Calculated properties

the hcp Ru(0001) / Ir2Si-terminated MnP-type IrSi(101) junction (ordered bottom → top, 12:3 lateral supercell, strained ≤2.1%, close-packed directions in parallel) was studied in LAK + Landauer transport (remark: the same calculation in r2SCAN missed its lab check on sharp joins of pure metals; an idealized interface; may not be converged), where its specific resistance equals 5.61 fΩ m², its mean electron reflection probability (incident from the lower Ru) equals 92.7 %, its mean electron reflection probability (incident from the upper IrSi) equals 43.9 % and its Landauer conductance per area equals 0.1218 ×10¹⁵ S/m².
Within LAK + Landauer transport, the hcp Ru(0001) / 7 atomic planes of Ta-terminated rock-salt TaN(111) / 3 atomic planes of hcp Ru(0001) / fcc Cu(111) junction (listed from the bottom up, matched at 12:9:12:13 surface cells, strained by up to 1.4%, each crystal's close-packed rows turned from the last one's by 30° then 30° then 16°) (remark: the same calculation in r2SCAN missed its lab check on sharp joins of pure metals; an idealized interface; a lower structure may exist) is found to have a specific resistance of 2.16 fΩ m², a mean electron reflection probability (incident from the lower Ru) of 80.1 %, a mean electron reflection probability (incident from the upper Cu) of 68.9 % and a Landauer conductance per area of 0.3456 ×10¹⁵ S/m².
Within LAK + Landauer transport, the hcp Ru(0001)/7 C atoms per nm²/hcp Ru(0001) junction (bottom layer named first, in-plane close-packed directions parallel) (remark: the same calculation in r2SCAN missed its lab check on sharp joins of pure metals; an idealized interface) is found to have a specific resistance of 0.526 fΩ m², a mean electron reflection probability of 47.3 % and a Landauer conductance per area of 0.8994 ×10¹⁵ S/m².
the W/N/W sandwich with bcc (001) leads and an N coverage of 8.3 atoms/nm² (bottom layer named first, in-plane close-packed directions parallel) was studied in LAK + Landauer transport (remark: the same calculation in r2SCAN missed its lab check on sharp joins of pure metals; an idealized interface), where its specific resistance equals 1.30 fΩ m², its mean electron reflection probability equals 50.2 % and its Landauer conductance per area equals 0.3860 ×10¹⁵ S/m².
fcc Ir [111]-tilt asymmetric GB (0 1 1̄)/(5̄ 8 3̄) (38.2°) was studied in PBEsol + Landauer transport (remark: the same calculation in r2SCAN missed its lab check), where its specific resistance equals 0.696 fΩ m², its mean electron reflection probability (incident from the (0 1 -1) grain) equals 58.6 %, its mean electron reflection probability (incident from the (-5 8 -3) grain) equals 58.3 % and its Landauer conductance per area equals 0.8398 ×10¹⁵ S/m².
the Ru/a-TaN/Ru junction with an approximately 15 Å film of melt-quenched TaN between hcp Ru(0001) slabs (most stable of 3 small samples, stacking sequence given bottom to top, close-packed rows aligned) was studied in LAK + Landauer transport (remark: the same calculation in r2SCAN missed its lab check on sharp joins of pure metals; a learned potential made the glass), where its specific resistance equals 9.29 fΩ m², its mean electron reflection probability equals 94.0 % and its Landauer conductance per area equals 0.1012 ×10¹⁵ S/m².
the Σ19 (116)[1-10] symmetric tilt grain boundary in fcc Cu was studied in r2SCAN + Landauer transport (remark: this method missed its lab check; may include another fault beside the boundary; a lower structure may exist; may depend on the cell's size), where its specific resistance equals 0.134 fΩ m², its mean electron reflection probability equals 13.2 % and its Landauer conductance per area equals 0.9786 ×10¹⁵ S/m².
Within r2SCAN + Landauer transport, the Σ19 (331)[1-10] symmetric tilt grain boundary in bcc Nb (remark: this method missed its lab check) is found to have a specific resistance of 0.627 fΩ m², a mean electron reflection probability of 53.9 % and a Landauer conductance per area of 0.8600 ×10¹⁵ S/m².
Within PBEsol + Landauer transport, the hcp Ru(0001) / bcc Mo(110) junction (the lowest in energy of 3 small samples, listed from the bottom up, matched at 15:14 surface cells, strained by up to 1.4%, each crystal's close-packed rows turned from the last one's by 11°, with about 25% of the atoms exchanged at random between the two interfacial planes) (remark: the same calculation in r2SCAN missed its lab check on sharp joins of pure metals; the mixing is imposed, and needn't be stable) is found to have a specific resistance of 0.766 fΩ m², a mean electron reflection probability (incident from the lower Ru) of 59.1 %, a mean electron reflection probability (incident from the upper Mo) of 44.6 % and a Landauer conductance per area of 0.6768 ×10¹⁵ S/m².
the Σ5 (790)/(11 -3 0)[001] asymmetric tilt grain boundary in bcc Ta was studied in PBEsol + Landauer transport (remark: the same calculation in r2SCAN missed its lab check), where its specific resistance equals 0.725 fΩ m², its mean electron reflection probability (incident from the (790) grain) equals 55.9 %, its mean electron reflection probability (incident from the (11 -3 0) grain) equals 57.1 % and its Landauer conductance per area equals 0.7789 ×10¹⁵ S/m².
Within PBEsol + Landauer transport, 15 atomic planes of Ta-terminated cubic (rock-salt) TaN(111) sandwiched between two fcc Rh(111) electrodes (layers named in order from the bottom, domain matching 4:3:4 in surface cells, strain within 0.1%, close-packed rows offset in azimuth by 30° then 30° relative to the preceding layer, one lead twinned relative to the other) (remark: the same calculation in r2SCAN missed its lab check on sharp joins of pure metals; an idealized interface; a lower structure may exist) is found to have a specific resistance of 1.73 fΩ m², a mean electron reflection probability of 79.3 % and a Landauer conductance per area of 0.4571 ×10¹⁵ S/m².
the (20-23) twin boundary in WC-type WC was studied in PBEsol + spin-orbit coupling + Landauer transport (remark: the same calculation in r2SCAN missed its lab check on pure metals' clean boundaries), where its specific resistance equals 5.55 fΩ m², its mean electron reflection probability equals 59.9 % and its Landauer conductance per area equals 0.1079 ×10¹⁵ S/m².
the Σ3 (111̄)/(1̄1̄5) asymmetric tilt boundary about [11̄0] in CsCl-type IrAl was studied in LAK + Landauer transport (remark: the same calculation in r2SCAN missed its lab check on pure metals' clean boundaries; may not be converged), where its specific resistance equals 10.5 fΩ m², its mean electron reflection probability equals 74.9 % and its Landauer conductance per area equals 0.07109 ×10¹⁵ S/m².
the fcc Au(111) / fcc Ir(111) interface (bottom layer named first, 12:13 surface-cell coincidence, residual strain ≤ 1.5%, close-packed rows at 16° to those of the preceding crystal) was studied in r2SCAN + Landauer transport (remark: this method missed its lab check; an idealized interface), where its specific resistance equals 0.687 fΩ m², its mean electron reflection probability (incident from the lower Au) equals 22.9 %, its mean electron reflection probability (incident from the upper Ir) equals 65.3 % and its Landauer conductance per area equals 0.6413 ×10¹⁵ S/m².
Within LAK + Landauer transport, the (112) twin boundary in C54 TiSi2 (with a the shortest axis and c the longest) (remark: the same calculation in r2SCAN missed its lab check on pure metals' clean boundaries) is found to have a specific resistance of 1.54 fΩ m², a mean electron reflection probability of 49.0 % and a Landauer conductance per area of 0.3188 ×10¹⁵ S/m².
Within LAK + Landauer transport, the Σ9 (552)/(-1-12)[1-10] asymmetric tilt grain boundary in CsCl-type NiAl (remark: the same calculation in r2SCAN missed its lab check on pure metals' clean boundaries; may depend on the cell's size) is found to have a specific resistance of 0.939 fΩ m², a mean electron reflection probability (incident from the (552) grain) of 49.8 %, a mean electron reflection probability (incident from the (-1-12) grain) of 49.4 % and a Landauer conductance per area of 0.5280 ×10¹⁵ S/m².
Within LAK + Landauer transport, the asymmetric 43.1° grain boundary (3 -15 5)/(13 -9 3) (Σ37) in fluorite NiSi2 (remark: the same calculation in r2SCAN missed its lab check on pure metals' clean boundaries; a form of nearly equal energy has another resistance) is found to have a specific resistance of 4.18 fΩ m², a mean electron reflection probability (incident from the (3 -15 5) grain) of 68.2 %, a mean electron reflection probability (incident from the (13 -9 3) grain) of 69.0 % and a Landauer conductance per area of 0.1640 ×10¹⁵ S/m².
Within r2SCAN + Landauer transport, the fcc/B20 interface with Rh(111) ∥ CoSi(001) (bottom layer named first, 15:5 surface-cell coincidence, residual strain ≤ 1.6%, close-packed rows at 3° to those of the preceding crystal) (remark: this method missed its lab check on sharp joins of pure metals; an idealized interface; sensitive to the cell, as the crystal has few channels) is found to have a specific resistance of 22.5 fΩ m², a mean electron reflection probability (incident from the lower Rh) of 98.5 %, a mean electron reflection probability (incident from the upper CoSi) of 47.9 % and a Landauer conductance per area of 0.03256 ×10¹⁵ S/m².
the fcc Rh(111) / fcc Ir(111) interface (stacking listed from the bottom, up to 0.6% strain, close-packed rows aligned) was studied in r2SCAN + Landauer transport (remark: this method missed its lab check; an idealized interface; it has moments that may be an artifact), where its specific resistance equals 0.0653 fΩ m², its mean electron reflection probability (incident from the lower Rh) equals 17.8 %, its mean electron reflection probability (incident from the upper Ir) equals 5.79 % and its Landauer conductance per area equals 1.803 ×10¹⁵ S/m².
the Al-rich antiphase boundary on (1 0 0) with displacement vector 1/2[1 -1 0] in L12 Al3Lu was studied in LAK + Landauer transport (remark: the same calculation in r2SCAN missed its lab check on pure metals' clean boundaries), where its specific resistance equals 1.51 fΩ m², its mean electron reflection probability equals 46.3 % and its Landauer conductance per area equals 0.3075 ×10¹⁵ S/m².
Within r2SCAN + Landauer transport, the hcp Ti(0001)/fcc Al(111) interface (stacking listed from the bottom, up to 2% strain, close-packed rows aligned) (remark: this method missed its lab check; an idealized interface) is found to have a specific resistance of 3.39 fΩ m², a mean electron reflection probability (incident from the lower Ti) of 67.9 %, a mean electron reflection probability (incident from the upper Al) of 83.4 % and a Landauer conductance per area of 0.2230 ×10¹⁵ S/m².
Within PBEsol + Landauer transport, the (213̄1) twin grain boundary in hcp osmium (remark: the same calculation in r2SCAN missed its lab check) is found to have a specific resistance of 1.22 fΩ m², a mean electron reflection probability of 60.0 % and a Landauer conductance per area of 0.4917 ×10¹⁵ S/m².
the Σ5 (430)/(100)[001] asymmetric tilt grain boundary in CsCl-type RhAl was studied in LAK + Landauer transport (remark: the same calculation in r2SCAN missed its lab check on pure metals' clean boundaries), where its specific resistance equals 4.52 fΩ m², its mean electron reflection probability (incident from the (430) grain) equals 63.9 %, its mean electron reflection probability (incident from the (100) grain) equals 68.0 % and its Landauer conductance per area equals 0.1459 ×10¹⁵ S/m².
Within r2SCAN + Landauer transport, the asymmetric 50° (3̄ 0 1)/(5̄ 1̄ 8) GB in C11b-WSi₂ (remark: this method missed its lab check on pure metals' clean boundaries; a lower structure may exist; sensitive to the cell, as the crystal has few channels) is found to have a specific resistance of 61.1 fΩ m², a mean electron reflection probability (incident from the (-3 0 1) grain) of 89.1 %, a mean electron reflection probability (incident from the (-5 -1 8) grain) of 90.4 % and a Landauer conductance per area of 0.01469 ×10¹⁵ S/m².